Simulation summary

Crystal  Symmetry  Case  Theory  Remark  Result
CaAlF5  P21/c  -  DFT (r2SCAN)  -  static εr 6.0
SrZrV2O8  P-3m1, trigonal  hole-type charge carriers  r2SCAN with spin–orbit coupling  -  absolute Seebeck coefficient S(T = 600 K) at doping level N = 1e+18 cm⁻³ 730 μV/K; absolute Seebeck coefficient S(T = 600 K) at doping level N = 1e+19 cm⁻³ 532 μV/K; absolute Seebeck coefficient S(T = 600 K) at doping level N = 1e+20 cm⁻³ 336 μV/K; absolute Seebeck coefficient S(T = 600 K) at doping level N = 1e+21 cm⁻³ 166 μV/K
CdAl4As4S  R3m, rhombohedral  -  DFT (r2SCAN)  signs depend on the cell's orientation  second harmonic generation (SHG) coefficient d33 -31.6 pm/V; second harmonic generation (SHG) coefficient d22 20.2 pm/V; second harmonic generation (SHG) coefficient d31 15.3 pm/V
Sr2Mn2SnO8  C2/m, monoclinic  -  r2SCAN+U  -  cv at 298 K 0.464 kJ/(kg K)
SrYAgTe2Se  Cmcm, orthorhombic  electron transport  r2SCAN with spin–orbit coupling  The undoped crystal's own electrons and holes change the coefficient by 10 μV/K or more up to 10¹⁸ per cm³ at 900 K, and the second set's often at heavier doping and lower temperature too. Those values hang on the gap, and on giving electrons and holes the same relaxation time. r2SCAN usually makes a gap too narrow. HSE06 gives these bands a gap of 1.37 eV  maximum PF/τ at 300 K 3.7 ×10¹⁰ W/(m K² s); maximum PF/τ at 600 K 12 ×10¹⁰ W/(m K² s); maximum PF/τ at 900 K 22 ×10¹⁰ W/(m K² s)
Rb2Tl2PdO6  C2/m, monoclinic  -  DFT (r2SCAN)  -  upper limit of the phonon spectrum 557 cm^-1; highest zone-centre LO frequency 557 cm^-1; arithmetic mean of the phonon frequencies 272 cm^-1; Debye temperature from the mean phonon frequency 523 K; width of the widest forbidden frequency range between phonon bands 16 cm^-1; ZPE 50.7 meV/atom
w-BAs  -  -  DFT (r2SCAN)  signs depend on the cell's orientation  ionic contribution to the electro-optic coefficient r33 -0.20 pm/V; ionic contribution to the electro-optic coefficient r13 0.04 pm/V; ionic contribution to the electro-optic coefficient r51 0.06 pm/V
ScCrN2  R-3m, rhombohedral  temperature: 600 K  DFT (r2SCAN)  -  single-grain lattice thermal conductivity κl (a axis, 100 nm grain) 14 W/m-K; lattice contribution to the thermal conductivity along b within one grain of size 100 nm 14 W/m-K; c-axis lattice thermal conductivity of a single 100 nm grain 10 W/m-K